Computed values

crystal & system & method & remark & In 1s BE shift (initial state only) vs. mean In BE of the defect-free film [eV] & initial-state In 1s core-level binding energy shift relative to the same atom in the defect-free structure [eV] \\
\hline
InGaZnO4 in a low-density amorphous state at 5.53 g/cm³ & In atom (bonded to 5 O; 3.87 Å from the defect) at an O vacancy (charge 0; the missing O was bonded to 3 In; nearest metals In at 1.8 Å, In at 2.3 Å, In at 2.3 Å, Ga at 3.6 Å and Zn at 3.6 Å) & r2SCAN & not checked against measurements; a learned potential made the glass; with the core hole its sign may differ & 0.09 & 0.06 \\